At the DFT-PBEsol level, tetragonal Sc2FeZn4Ge2 (space group I4/mmm) (at the lattice parameters of Sc2FeAl4Ge2) shows a S-wave velocity of the polycrystalline material of 2.621 km/s and a Debye temperature derived from elastic moduli of 340.9 K. At the r2SCAN+D3(BJ) level, cubic hafnium diselenide (space group Pa-3) shows a S-wave velocity of the polycrystalline material of 2.238 km/s and a Debye temperature derived from elastic moduli of 261.2 K. At the DFT-PBEsol level, orthorhombic Lu2S2Te (space group Immm) shows a S-wave velocity of the polycrystalline material of 2.062 km/s and a Debye temperature derived from elastic moduli of 227.2 K. According to SevenNet-l3i5 (machine-learned potential), monoclinic NaAgGaAlO4 (space group C2) has a S-wave velocity of the polycrystalline material of 2.608 km/s and a Debye temperature derived from elastic moduli of 367.7 K.